Simulation summary

At the r2SCAN level, ZrNi₈ (#139) (fixed ZrIr₈ cell) shows an average nearest-neighbor distance of 2.664 Å and a ⟨d⟩ from the Ni site to its 12 NNs of 2.756 Å. At the r2SCAN level, CeIrAl4Ga2 (P4/mmm) shows a volume of 18.3 Å³/atom.